{"formula": "a bilayer of GaSe-type Ga2SSe (Se-Ga-Ga-S from the bottom) on H-MoTe2 in AbA AccA stacking", "case": "sites lettered from the bottom, anions in capitals, strained to a common lattice", "xc": "optB86b-vdW", "remark": "not checked against measurements", "potential step ΔV (upper minus lower vacuum) [mV]": -251.5}
{"formula": "a parallel bilayer of MoSe2 in AbA BcB stacking", "case": "under a vertical pressure of 1 GPa, sites lettered from the bottom, anions in capitals", "xc": "rev-vdW-DF2", "remark": "not checked against measurements", "potential step ΔV (upper minus lower vacuum) [mV]": -67.8, "rigid-layer shear mode frequency [cm⁻¹]": 20.9, "rigid-layer compressional mode frequency [cm⁻¹]": 35.3, "splitting between the two highest valence bands at K [meV]": 75, "difference in mean electrostatic potential at the atomic sites (upper layer minus lower) [mV]": -64.4}
{"formula": "3R-stacked bilayer WSe2 (AbA BcB)", "case": "under a vertical pressure of 4 GPa, sites lettered from the bottom, anions in capitals", "xc": "rev-vdW-DF2", "remark": "not checked against measurements", "potential step ΔV (upper minus lower vacuum) [mV]": -99.0, "rigid-layer shear mode frequency [cm⁻¹]": 23.4, "rigid-layer compressional mode frequency [cm⁻¹]": 41.1, "splitting between the two highest valence bands at K [meV]": 120, "difference in mean electrostatic potential at the atomic sites (upper layer minus lower) [mV]": -95.7}
{"formula": "bilayer of α-In2Se3-type In2S3 (fourfold side down) in AbBcA CaAbC stacking", "case": "sites lettered from the bottom, anions in capitals", "xc": "rev-vdW-DF2", "remark": "not checked against measurements; rough, as the gap is nearly or fully closed; a layer's own planes slip at some shifts, so it may keep its form only by symmetry", "potential step ΔV (upper minus lower vacuum) [mV]": -2557.2, "rigid-layer shear mode frequency [cm⁻¹]": 13.8, "rigid-layer compressional mode frequency [cm⁻¹]": 25.8}
{"formula": "α-In2Se3 vdW bilayer stacked AcBbA BcCaB with fourfold coordination in the two inner cation planes", "case": "under a vertical pressure of 8 GPa, sites lettered from the bottom, anions in capitals", "xc": "rev-vdW-DF2", "remark": "not checked against measurements; a layer's own planes slip at some shifts, so it may keep its form only by symmetry; the stacking is a saddle in r2SCAN+rVV10 once the layers' own planes may shear", "potential step ΔV (upper minus lower vacuum) [mV]": -9.6, "rigid-layer shear mode frequency [cm⁻¹]": 28.6, "rigid-layer compressional mode frequency [cm⁻¹]": 47.6, "difference in mean electrostatic potential at the atomic sites (upper layer minus lower) [mV]": -1.4}
{"formula": "a bilayer of MoSSe (S-Mo-Se from the bottom) on MoSe2 in AbA BcB stacking", "case": "sites lettered from the bottom, anions in capitals, strained to a common lattice", "xc": "optB86b-vdW", "remark": "not checked against measurements", "potential step ΔV (upper minus lower vacuum) [mV]": 559.8, "rigid-layer shear mode frequency [cm⁻¹]": 20.0, "rigid-layer compressional mode frequency [cm⁻¹]": 31.5}
{"formula": "parallel-stacked bilayer BN (Ab Bc registry)", "case": "under a vertical pressure of 1 GPa, sites lettered from the bottom, anions in capitals", "xc": "optB86b-vdW", "remark": "not checked against measurements", "potential step ΔV (upper minus lower vacuum) [mV]": 170.7, "rigid-layer shear mode frequency [cm⁻¹]": 40.5, "rigid-layer compressional mode frequency [cm⁻¹]": 102.3, "difference in mean electrostatic potential at the atomic sites (upper layer minus lower) [mV]": 165.6}
{"formula": "parallel bilayer of GaS on H-MoTe2 in AbA CaaC stacking", "case": "sites lettered from the bottom, anions in capitals, strained to a common lattice", "xc": "HSE06-D3(BJ) on r2SCAN+rVV10 geometries", "remark": "not checked against measurements", "potential step ΔV (upper minus lower vacuum) [mV]": 57.2}
{"formula": "a parallel bilayer of WS2 in AbA BcB stacking", "case": "at +4% biaxial strain, sites lettered from the bottom, anions in capitals", "xc": "HSE06-D3(BJ) on r2SCAN+rVV10 geometries", "remark": "not checked against measurements", "potential step ΔV (upper minus lower vacuum) [mV]": -59.0}
{"formula": "bilayer of α-In2Se3-type Ga2S3 (fourfold side down) in AbBcA BaAcB stacking", "case": "sites lettered from the bottom, anions in capitals", "xc": "HSE06-D3(BJ) on r2SCAN+rVV10 geometries", "remark": "not checked against measurements", "potential step ΔV (upper minus lower vacuum) [mV]": -3300.2}
{"formula": "monolayer HfS2 on monolayer ZrS2 in antiparallel AbC AcB stacking", "case": "sites lettered from the bottom, anions in capitals, strained to a common lattice", "xc": "HSE06-D3(BJ) on r2SCAN+rVV10 geometries", "remark": "not checked against measurements", "potential step ΔV (upper minus lower vacuum) [mV]": 35.2}
{"formula": "bilayer heterostructure of H-MoSTe atop WSe2 (stacking sequence AbA BaB, Te-Mo-S with Te at the interface)", "case": "sites lettered from the bottom, anions in capitals, strained to a common lattice", "xc": "HSE06-D3(BJ) on r2SCAN+rVV10 geometries", "remark": "not checked against measurements", "potential step ΔV (upper minus lower vacuum) [mV]": -1542.5}
{"formula": "bilayer heterostructure of H-WSTe atop WSe2 (stacking sequence AbA BaB, S-W-Te with S at the interface)", "case": "sites lettered from the bottom, anions in capitals, strained to a common lattice", "xc": "rev-vdW-DF2", "remark": "not checked against measurements", "potential step ΔV (upper minus lower vacuum) [mV]": 1350.1, "rigid-layer shear mode frequency [cm⁻¹]": 14.5, "rigid-layer compressional mode frequency [cm⁻¹]": 27.2}
{"formula": "bilayer of WSSe (S-W-Se from the bottom) on MoSSe (S-Mo-Se from the bottom) in AbA CbC stacking", "case": "sites lettered from the bottom, anions in capitals, strained to a common lattice", "xc": "HSE06-D3(BJ) on r2SCAN+rVV10 geometries", "remark": "not checked against measurements", "potential step ΔV (upper minus lower vacuum) [mV]": 1486.1}
{"formula": "monolayer SnSe2 on monolayer HfSe2 (parallel, AbC BcA stacking)", "case": "sites lettered from the bottom, anions in capitals, strained to a common lattice", "xc": "rev-vdW-DF2", "remark": "not checked against measurements", "potential step ΔV (upper minus lower vacuum) [mV]": -110.7, "rigid-layer shear mode frequency [cm⁻¹]": 10.8, "rigid-layer compressional mode frequency [cm⁻¹]": 26.5}
{"formula": "monolayer SnS2 on monolayer HfS2 in antiparallel AbC AcB stacking", "case": "sites lettered from the bottom, anions in capitals, strained to a common lattice", "xc": "rev-vdW-DF2", "remark": "not checked against measurements", "potential step ΔV (upper minus lower vacuum) [mV]": 5.8, "rigid-layer shear mode frequency [cm⁻¹]": 17.3, "rigid-layer compressional mode frequency [cm⁻¹]": 33.1}
{"formula": "a parallel bilayer of MoSe2 on WSe2 in AbA AbA stacking", "case": "sites lettered from the bottom, anions in capitals, strained to a common lattice", "xc": "HSE06-D3(BJ) on r2SCAN+rVV10 geometries", "remark": "not checked against measurements", "potential step ΔV (upper minus lower vacuum) [mV]": -11.7}
{"formula": "a parallel bilayer of SnS2 on ZrS2 midway between AbC AbC and AbC BcA stacking", "case": "sites lettered from the bottom, anions in capitals, strained to a common lattice", "xc": "optB86b-vdW", "remark": "not checked against measurements", "potential step ΔV (upper minus lower vacuum) [mV]": -7.8}
{"formula": "antiparallel bilayer of CdI2-type PbCl2 on InSe in AbbA BaC stacking", "case": "sites lettered from the bottom, anions in capitals, strained to a common lattice", "xc": "rev-vdW-DF2", "remark": "not checked against measurements", "potential step ΔV (upper minus lower vacuum) [mV]": 39.7, "rigid-layer shear mode frequency [cm⁻¹]": 13.0, "rigid-layer compressional mode frequency [cm⁻¹]": 24.0}
{"formula": "antiparallel bilayer of PtS2 on HfS2 midway between AbC AcB and AbC BaC stacking", "case": "sites lettered from the bottom, anions in capitals, strained to a common lattice", "xc": "HSE06-D3(BJ) on r2SCAN+rVV10 geometries", "remark": "not checked against measurements", "potential step ΔV (upper minus lower vacuum) [mV]": -55.5}
{"formula": "antiparallel bilayer of PtS2 on GaS midway between AbbA BaC and AbbA CbA stacking", "case": "sites lettered from the bottom, anions in capitals, strained to a common lattice", "xc": "optB86b-vdW", "remark": "not checked against measurements", "potential step ΔV (upper minus lower vacuum) [mV]": -138.3}
{"formula": "bilayer of GaSe-type In2SSe (Se-In-In-S from the bottom) on InSe in AbbA BaaB stacking", "case": "sites lettered from the bottom, anions in capitals, strained to a common lattice", "xc": "optB86b-vdW", "remark": "not checked against measurements", "potential step ΔV (upper minus lower vacuum) [mV]": -231.0, "rigid-layer shear mode frequency [cm⁻¹]": 12.1, "rigid-layer compressional mode frequency [cm⁻¹]": 24.7}
{"formula": "parallel bilayer of WSi2N4 on MoSi2N4 in AbBcBbA CaAbAaC stacking", "case": "sites lettered from the bottom, anions in capitals, strained to a common lattice", "xc": "optB86b-vdW", "remark": "not checked against measurements", "potential step ΔV (upper minus lower vacuum) [mV]": -138.2, "rigid-layer shear mode frequency [cm⁻¹]": 16.4, "rigid-layer compressional mode frequency [cm⁻¹]": 30.3}
{"formula": "vdW heterobilayer with MoSe2 as the bottom layer and H-MoSTe as the top layer (S-Mo-Te, S at the interface) in AbA CbC registry", "case": "sites lettered from the bottom, anions in capitals, strained to a common lattice", "xc": "HSE06-D3(BJ) on r2SCAN+rVV10 geometries", "remark": "not checked against measurements", "potential step ΔV (upper minus lower vacuum) [mV]": 1508.7}